DFT results

Compound  Space group  System  Functional  Remark  Fault energy [mJ/m²]
BAs  F-43m  intrinsic stacking fault on (111), under 2% compressive biaxial strain in the plane  LDA on r2SCAN geometries  not checked against measurements  -15.7